Q: What does RPBE give for a nanosheet of Bi2 Mn1 Te4?
A: The net spin moment is 0.71 μB/atom.

Task: estimate the SCAN result for Fe6 Ni1 Pt1 in P4/mmm (-0.75% [110] uniaxial strain).
Answer: net spin moment 2.27 μB/atom

Task: estimate the PBE result for Bi1 Mn1 Sn1 in Fmmm (-1.5% biaxial strain parallel to (010)).
Answer: net spin moment 1.00 μB/atom

Task: estimate the PBE result for Fe7Ru in Im-3m.
Answer: net spin moment 2.11 μB/atom

Task: estimate the r2SCAN result for Co3 Mn2 Pd1 in P3m1.
Answer: net spin moment 1.60 μB/atom

Task: estimate the r2SCAN+rVV10 result for Bi1 Ce1 Mg1 Sb1 in P4/nmm.
Answer: net spin moment 0.40 μB/atom

Q: What does PBE+U give for Ba4 Mn1 O12 Os2 in R3m?
A: The net spin moment is 0.16 μB/atom.

Q: What does PBE give for Ag3 Fe2 Pd3 in P4mm?
A: The net spin moment is 0.93 μB/atom.

Task: estimate the PBEsol result for Mn3 O6 S1 in R3.
Answer: net spin moment 0.50 μB/atom

Q: What does PBE give for Mn2PBr in R3m (remark: not the ground state)?
A: The net spin moment is 2.25 μB/atom.

Q: What does r2SCAN give for Co4N in P-43m?
A: The net spin moment is 1.06 μB/atom.

Task: estimate the r2SCAN result for Cr1 O10 Sr5 V2 in Cm.
Answer: net spin moment 0.00 μB/atom

Q: What does PBEsol give for Ag1 Gd1 Pb1 in P63/mmc?
A: The net spin moment is 2.43 μB/atom.

Q: What does PBE give for BaCo3Pb6 in Cmcm?
A: The net spin moment is 0.00 μB/atom.

Task: estimate the r2SCAN result for As1 Co1 Rh1 in Pnma (+3.6% [010] uniaxial strain).
Answer: net spin moment 0.27 μB/atom

Task: estimate the PBE+U result for NaBe3FeF9 in P-6c2.
Answer: net spin moment 0.29 μB/atom